1. MgO (Fm-3m), B on Mg's site next to Na on Mg's site, in its lowest form at each charge: HSE06 (remark: not checked against measurements) relaxation volume of the defect with charge -1, electron chemical potential at the VBM 7.2 Å^3, relaxation volume in charge state -1 with the Fermi level at the conduction band minimum -3.2 Å^3
2. bixbyite In2O3, nitrogen substituting for oxygen adjacent to tungsten substituting for indium (NO–WIn), in its lowest form at each charge: HSE06 (remark: the pair may not be bound; an unsure charge correction; not checked against measurements) relaxation volume of the defect with charge +4, electron chemical potential at the VBM 8.7 Å^3, relaxation volume in charge state +4 with the Fermi level at the conduction band minimum 32.4 Å^3
3. Al3Li (Pm-3m), Cl at a vacancy of Al near Al on Li's site: r2SCAN Ω_rel (supercell size: 216 sites) 13.0 Å^3, shortest defect–Li distance 2.33 Å, QTAIM charge of the Cl defect atom -1.06 e
4. diamond-cubic Ge (Fd-3m, no. 227), indium on a lattice site adjacent to an interstitial lithium atom (In(Ge)–Li(i)), in its lowest form at each charge: DD-r²SCAN relaxation volume in charge state 0 17.8 Å^3, slope of the defect formation energy versus biaxial strain in the (001) plane (tensile positive) for charge state 0 -107 meV/%, rate of change of the formation energy with uniaxial-stress tensile strain along [110], q = 0, lowest value over orientations -59 meV/%, dE_f/dε for uniaxial stress ∥ [110] (ε > 0 in tension, q = 0, max. over orientations) -46 meV/%
5. TaN (P-6m2), Ar trapped at a vacancy of N, Ar next to 6 Ta and 8 N: r2SCAN (remark: rough, from a coarse k-mesh) relaxation volume 9.7 Å^3
6. Mo3Si (Pm-3n), He trapped at a vacancy of Mo, He next to 2 Mo and 4 Si: r2SCAN (remark: rough, from a coarse k-mesh) relaxation volume -3.6 Å^3
7. diamond cubic Si (Fd-3m, no. 227), vacancy adjacent to an interstitial lithium atom (V(Si)–Li(i)), in its lowest form at each charge: HSE06 (remark: the spin is unsure) relaxation volume of the defect with charge +1, electron chemical potential at the VBM 5.3 Å^3, relaxation volume in charge state +1 with the Fermi level at the conduction band minimum 2.4 Å^3, linear strain dependence of the formation energy under in-plane biaxial tension on (001), defect charge +1, Fermi level pinned at the valence band edge -41 meV/%, lowest slope of formation energy vs. tensile strain among defect orientations, uniaxial stress along [110], charge +1, Fermi level at the valence band maximum -58 meV/%, max ∂E_form/∂ε for [110] uniaxial stress, tension positive, maximum taken over orientations, charge state q = +1, εF = VBM 20 meV/%
8. face-centered cubic Au, rhenium on a lattice site adjacent to the vacancy (ReAu–VAu), in the lowest form on its migration path: PBEsol (remark: this method missed its lab check) relaxation volume -9.2 Å^3
9. 4H-SiC (P6_3mc, no. 186), titanium substituting for silicon adjacent to an interstitial hydrogen atom (Ti(Si)–H(i)), in its lowest form at each charge: HSE06 (remark: not checked against measurements) relaxation volume of the defect with charge -1, electron chemical potential at the VBM 7.8 Å^3, relaxation volume in charge state -1 with the Fermi level at the conduction band minimum 7.5 Å^3, linear strain dependence of the formation energy under in-plane biaxial tension on (001), defect charge -1, Fermi level pinned at the valence band edge -192 meV/%, lowest slope of formation energy vs. tensile strain among defect orientations, uniaxial stress along [100], charge -1, Fermi level at the valence band maximum -77 meV/%, max ∂E_form/∂ε for [100] uniaxial stress, tension positive, maximum taken over orientations, charge state q = -1, εF = VBM -75 meV/%
10. W5Si3 (I4/mcm), Cl at a vacancy of W near W on Si's site, replacing one 8h Si atom: r2SCAN Ω_rel (supercell size: 192 sites) 10.7 Å^3, shortest defect–W distance 2.33 Å, QTAIM charge of the Cl defect atom -0.76 e
11. beta-Ga2O3, nitrogen substituting for oxygen adjacent to a gallium interstitial (N(O)–Ga(i)), in its lowest form at each charge: DD-r²SCAN (remark: not checked against measurements) relaxation volume of the defect with charge +2, electron chemical potential at the VBM 16.4 Å^3, relaxation volume in charge state +2 with the Fermi level at the conduction band minimum 30.8 Å^3, linear strain dependence of the formation energy under in-plane biaxial tension on (001), defect charge +2, Fermi level pinned at the valence band edge -228 meV/%, rate of change of formation energy with axial tensile strain, stress applied along [100] only, charge +2, electron chemical potential at the valence band maximum -124 meV/%
12. corundum (Al2O3), hafnium substituting for aluminum adjacent to yttrium substituting for aluminum (HfAl–YAl), in its lowest form at each charge: HSE06 (remark: not checked against measurements) relaxation volume of the defect with charge -1, electron chemical potential at the VBM 28.8 Å^3, relaxation volume in charge state -1 with the Fermi level at the conduction band minimum 20.6 Å^3, linear strain dependence of the formation energy under in-plane biaxial tension on (001), defect charge -1, Fermi level pinned at the valence band edge -806 meV/%, lowest slope of formation energy vs. tensile strain among defect orientations, uniaxial stress along [100], charge -1, Fermi level at the valence band maximum -324 meV/%, max ∂E_form/∂ε for [100] uniaxial stress, tension positive, maximum taken over orientations, charge state q = -1, εF = VBM -243 meV/%
13. rhombohedral AlLaO3, calcium substituting for lanthanum adjacent to magnesium substituting for aluminum (CaLa–MgAl), in its lowest form at each charge: HSE06 (remark: rough, as the host's stress is far from linear; not checked against measurements) relaxation volume in charge state 0 8.0 Å^3, slope of the defect formation energy versus biaxial strain in the (001) plane (tensile positive) for charge state 0 -69 meV/%, rate of change of the formation energy with uniaxial-stress tensile strain along [100], q = 0, lowest value over orientations -119 meV/%, dE_f/dε for uniaxial stress ∥ [100] (ε > 0 in tension, q = 0, max. over orientations) 69 meV/%
14. zinc-blende GaP (F-43m), Cd on Ga's site next to a vacancy of Ga, in its lowest form at each charge: DD-r²SCAN (remark: the pair may not be bound; not checked against measurements) relaxation volume of the defect with charge -3, electron chemical potential at the VBM -3.2 Å^3, relaxation volume in charge state -3 with the Fermi level at the conduction band minimum 5.4 Å^3, minimum dE_f/dε over defect orientations for biaxial tensile strain in the (001) plane, q = -3, EF at the VBM -9 meV/%, largest (most positive) strain derivative of the formation energy among defect orientations, (001) biaxial tension, charge state -3, Fermi level at the valence band maximum 79 meV/%, lowest slope of formation energy vs. tensile strain among defect orientations, uniaxial stress along [110], charge -3, Fermi level at the valence band maximum -14 meV/%, max ∂E_form/∂ε for [110] uniaxial stress, tension positive, maximum taken over orientations, charge state q = -3, εF = VBM 92 meV/%
15. ZrSiO4 (I41/amd), La on Zr's site next to N on O's site, in its lowest form at each charge: HSE06 (remark: the pair may not be bound; not checked against measurements) relaxation volume of the defect with charge -2, electron chemical potential at the VBM 21.7 Å^3, relaxation volume in charge state -2 with the Fermi level at the conduction band minimum 12.9 Å^3, linear strain dependence of the formation energy under in-plane biaxial tension on (001), defect charge -2, Fermi level pinned at the valence band edge -360 meV/%, lowest slope of formation energy vs. tensile strain among defect orientations, uniaxial stress along [100], charge -2, Fermi level at the valence band maximum -175 meV/%, max ∂E_form/∂ε for [100] uniaxial stress, tension positive, maximum taken over orientations, charge state q = -2, εF = VBM -170 meV/%
16. monoclinic HfO2 (P2_1/c, no. 14), magnesium substituting for hafnium adjacent to sulfur substituting for oxygen (MgHf–SO), in its lowest form at each charge: HSE06 (remark: not checked against measurements) relaxation volume in charge state 0 7.6 Å^3, slope of the defect formation energy versus biaxial strain in the (001) plane (tensile positive) for charge state 0 -164 meV/%, dE_f/dε (uniaxial stress ∥ [100], tensile ε > 0, q = 0) -142 meV/%